Task: estimate the B2GP-PLYP-D3(BJ)//ωB97X-D3(BJ) result for gaseous Si(OH)4 (name: tetrahydroxysilane) (remark: not checked against measurements).
Answer: vertical ionization energy 11.80 eV and adiabatic ionization energy 11.01 eV

Task: estimate the DFT-LDA result for layered hexagonal (held flat) Al0.75Sc0.25N with P on 8.33% of the anion sites (fully relaxed, single Al36Sc12P4N44 SQS) (remark: the same calculation in HSE06 missed its lab check).
Answer: calculated band gap (counting any defect levels) 1.01 eV

Task: estimate the HSE06 on r²SCAN geometries result for an O atom (bonded to 3 In; 2.96 Å from the defect) at interstitial H (charge +1; as a hydroxyl; nearest metals In at 2.4 Å, In at 2.6 Å, In at 2.7 Å, Zn at 2.7 Å and In at 3.1 Å) in amorphous phase of In-Ga-Zn-O with 4:1:1 cation stoichiometry (remark: such values missed their lab check; a learned potential made the glass).
Answer: quadrupole coupling C_Q of ¹⁷O 5.19 MHz

Task: estimate the RPBE//r²SCAN+rVV10 result for the etch step *PtBr + *Br → PtBr2(g) (the Pt is an adatom, and takes Br from the terrace) on Pt(111) with 3.7 Br per nm² on its terrace (1.07 nm² cell) (remark: not checked against measurements; its electronic state is in doubt; other bonds change too).
Answer: reaction energy (to the adsorbed products, before desorption) -0.40 eV